DFT results

Crystal & Space group & Case & Theory & Result \\
\hline
ordered In0.25Al0.75As & P-43m & Sc_In, atomically ordered alloy & r²SCAN with HSE06 band edges & only stable charge 0.00 e \\
cubic BAs & - & Na_B, net charge -2, off-centre Na in the optimised geometry, akin to an interstitial with an adjacent vacancy & r²SCAN & displacement of Na from the lattice site 1.56 Å \\